Simulation summary

With r2SCAN ΔSCF on r2SCAN+rVV10 geometries, we obtain for a surface N atom (bonded to 2 Si, and to In of the adsorbate; 1.5 Å below the adsorbate-free surface's top heavy atom) beside the adsorbed product of the step N-InMe2* + NH3 → N-InMe(NH2)* + CH4 (earlier: InMe3 binds at N-H and loses Me as CH4) on β-Si3N4(0001) with 6.0 NH2 and 6.0 NH per nm² (coverage 0.67 per nm²) (remark: its lab check passed, but had no case like this; the product may have lower forms) an EB(N 1s) (adsorbate-free surface E_vac = 0, calibrated to one experimental line) of 399.81 eV, a N 1s chemical shift referenced to the substrate's own N 1s line of -0.61 eV, an initial-state contribution to the N 1s core-level shift relative to the substrate peak of -0.43 eV and a N 1s final-state shift vs. the substrate line of -0.18 eV.
Calculations on an N atom (bonded to 2 C, and to Si of the surface) of intact adsorbed pyridine on F-terminated α-cristobalite SiO₂(101) (4.9 F/nm²) (surface coverage 0.61 nm⁻²) with HSE06 ΔSCF on r2SCAN+rVV10 geometries (remark: its lab check passed, but had no case like this) yield an EB(N 1s) (adsorbate-free surface E_vac = 0, calibrated to one experimental line) of 406.39 eV.